First-principles data

crystal; system; theory; remark; ΔEf [eV]
calcite-type gallium orthoborate; neutral interstitial H, relative to the pure elements, supercell of 40 atoms; TPSS; doubtful: it includes the strain energy of another functional's geometry; 3.58